DFT results

According to MACE-MPA-0 (machine-learned potential), CdCo₃Ge₂ (space group P6/mmm) has a bulk modulus B0 of 133 GPa.